Computed values

formula	symmetry	method	calculated bandgap energy [eV]
In12Ga4Ir2O15	Pnn2	HSE06	2.39
VSbO4	Pbcn	DD-r²SCANH with spin-orbit coupling	3.74